DFT results

Task: estimate the r²SCAN result for a (100)-oriented surface of K2 Nb1 O4 Rb1 (I-42m) (slab thickness = 11.8 Å) (remark: doubtful: it includes the strain energy of another functional's geometry).
Answer: surface energy 0.4 J/m²

Q: What does PBEsol give for the (11-20) surface of CsICl6 (R-3m) (20.0 Å film)?
A: The surface energy is 0.0 J/m².

Q: What does PBEsol give for the (11-20) surface of Cs3RbK2Sb2 (P3m1) (9.2 Å film)?
A: The surface energy is 0.2 J/m².

Task: estimate the r²SCAN result for the (11-20) surface of IrCo2Pt (R-3m) (5.3 Å film).
Answer: surface energy 2.3 J/m²

Q: What does SevenNet-0 (machine-learned potential) give for a (001)-oriented surface of Co1 Cu2 (P2/m) (slab thickness = 12.3 Å)?
A: The surface energy is 1.5 J/m².

Task: estimate the MACE-MPA-0 (machine-learned potential) result for the (110) surface of Mg2GeO4 (Pbam) (8.9 Å film).
Answer: surface energy 1.6 J/m²

Q: What does r2SCAN+rVV10 give for a (0001)-oriented surface of Fe3 Ni1 (R-3m) (slab thickness = 4.0 Å)?
A: The surface energy is 2.9 J/m².

Q: What does PBEsol give for a (101)-oriented surface of Cu1 Ir1 Ru1 (P4/nmm) (slab thickness = 10.4 Å)?
A: The surface energy is 2.9 J/m².

Q: What does PBEsol give for a (101)-oriented surface of Cr1 Ru5 Si4 (P4/mmm) (slab thickness = 8.5 Å) (remark: not the ground state)?
A: The surface energy is 3.0 J/m².

Q: What does PBEsol give for a (11-20)-oriented surface of As1 Sn2 Te1 (R3m) (slab thickness = 6.1 Å)?
A: The surface energy is 0.4 J/m².

Q: What does SevenNet-l3i5 (machine-learned potential) give for the (100) surface of Pd4Au5 (I4/mmm) (8.5 Å film)?
A: The surface energy is 1.4 J/m².

Q: What does r²SCAN give for the (100) surface of RuPd2NiGe2 (P42/nmc) (5.5 Å film)?
A: The surface energy is 1.6 J/m².